DFT results

Calculations on beryllium replacing silicon next to titanium replacing silicon in 4H-SiC (most favourable atomic arrangement for each defect charge) with HSE (remark: the spin is unsure; not checked against measurements) yield a (0/-1) charge transition level above the VBM at -1.5% hydrostatic volume change of 0.488 eV, a (0/-1) charge transition level above the VBM at +1.5% hydrostatic volume change of 0.459 eV, a (0/-1) charge transition level above the VBM at -2% biaxial strain in the (001) plane of 0.455 eV, a (0/-1) charge transition level above the VBM at +2% biaxial strain in the (001) plane of 0.347 eV, a CTL (0/-1) from the valence band edge at -1% strain, [100] uniaxial loading, most favourable orientation of 0.423 eV and a CTL (0/-1) from the valence band edge at +1% strain, [100] uniaxial loading, most favourable orientation of 0.434 eV. With r²SCAN, we obtain for InAlP2 (P-4m2) with a substitutional Be concentration of 6.8×10²⁰/cm³ (6.25% of In lattice sites) (chemically ordered alloy, periodic neutral impurities, r2SCAN lattice of the undoped host) (remark: not checked against measurements) a change in the hole Fermi energy due to spin-orbit coupling (measured down from the valence band edge, rigid-band undoped host, same hole count) of 0.025 eV.